Compound; Functional; Result
I4/mmm TiAl3(001)/Cmce Bi2TeO6(010); r2SCAN+rVV10; "shortest nearest-neighbour distance across the interface 1.76 angstrom; interfacial dipole shift -1.77 eV"
P63/mmc CrSb(10-10)/Pnma Na2S5(110); r2SCAN+rVV10; "shortest nearest-neighbour distance across the interface 2.28 angstrom; interfacial dipole shift 1.29 eV"
I4/mmm MoSi2(110)/P-3m1 Mg3Sb2(0001); r2SCAN+rVV10; "shortest nearest-neighbour distance across the interface 2.56 angstrom; interfacial dipole shift 0.95 eV"
I4/mmm TaNi2(001) on R-3m Bi4Te3(01-15); r2SCAN+rVV10; "shortest nearest-neighbour distance across the interface 2.49 angstrom; interfacial dipole shift 1.10 eV"
P21/m MoTe2(001) on Fm-3m Rb2PbCl6(111); r2SCAN+rVV10; "shortest nearest-neighbour distance across the interface 3.62 angstrom; interfacial dipole shift -0.91 eV"
Fd-3m Ge(111) on Fd-3m Si(111); r2SCAN+rVV10; shortest nearest-neighbour distance across the interface 2.39 angstrom
Fm-3m Pd(110) on F-43m BAs(110); r2SCAN+rVV10; "shortest nearest-neighbour distance across the interface 2.07 angstrom; interfacial dipole shift -0.28 eV"
I4/mmm TiH2(101)/P4/nmm BiOF(001); r2SCAN+rVV10; "shortest nearest-neighbour distance across the interface 2.21 angstrom; interfacial dipole shift 0.80 eV"
P63/mmc C(0001) on P63/mmc MoTe2(0001); r2SCAN+rVV10; "shortest nearest-neighbour distance across the interface 3.67 angstrom; interfacial dipole shift -0.32 eV"
Fm-3m Ag(111)/P21/c La2SiO5(100); r2SCAN+rVV10; "shortest nearest-neighbour distance across the interface 2.42 angstrom; interfacial dipole shift 1.81 eV"
Pm-3m ZrRu(110)/Fm-3m CeO2(110); r2SCAN+rVV10; "shortest nearest-neighbour distance across the interface 2.13 angstrom; interfacial dipole shift 1.07 eV"
P4/mmm CoPt(100)/Fm-3m CeO2(110); r2SCAN+rVV10; "shortest nearest-neighbour distance across the interface 1.88 angstrom; interfacial dipole shift 1.17 eV"